We ran RPBE on eta-Nb3Ni2Si (remark: −2.91 eV and −3.45 eV on other faces) and found that its CO adsorption energy (RPBE) is -3.20 eV. We ran RPBE on Sc2AgS(101) surface (#63) and found that its CO adsorption energy (RPBE) is -1.24 eV. We ran RPBE on InSn2Bi(001) surface (#59) (remark: relaxed again to a volume 9% larger than its try's) and found that its CO adsorption energy (RPBE) is -0.02 eV, its COOH adsorption energy (RPBE) is 0.30 eV and its CO adsorption energy minus COOH adsorption energy using the RPBE functional is -0.32 eV. We ran RPBE on CsZnTl4 (#63) (remark: relaxed again to a c axis 16% longer than its try's) and found that its CO adsorption energy (RPBE) is -0.10 eV. When In2BiTe(10-17) surface (#166) is calculated with RPBE (remark: relaxed again to a volume 9% larger than its try's), the CO adsorption energy (RPBE) is -0.02 eV, the COOH adsorption energy (RPBE) is -0.01 eV and the CO adsorption energy minus COOH adsorption energy using the RPBE functional is -0.01 eV. We ran RPBE on famatinite Cu3SbS4 (#121) and found that its CO adsorption energy (RPBE) is -0.41 eV, its COOH adsorption energy (RPBE) is -0.55 eV and its CO adsorption energy minus COOH adsorption energy using the RPBE functional is 0.14 eV. We ran RPBE on Zr2N (P42/mnm) (remark: −3.38 eV on another face) and found that its CO adsorption energy (RPBE) is -2.075 eV.